Calculated properties

Within r2SCAN, the (11-20) surface of YPt2Al in R-3m (4.3 Å film) (remark: doubtful) is found to have a density of states within about 0.2 eV of the Fermi energy of 0.280 states/eV per atom. Within optB88-vdW, TaMn intermetallic in No. 221 is found to have a density of states within about 0.2 eV of the Fermi energy of 0.266 states/eV per atom and a mean carrier speed at the Fermi energy of 6.751 10⁵ m/s. Within HISS, a (10-10) slab of HfNiAuAl intermetallic in No. 164 (thickness t = 3.7 Å) is found to have a density of states within about 0.2 eV of the Fermi energy of 0.484 states/eV per atom. The (100) surface of Ba3In2Ge2 in Immm (6.7 Å film) was studied in r2SCAN, where its density of states within about 0.2 eV of the Fermi energy equals 0.663 states/eV per atom.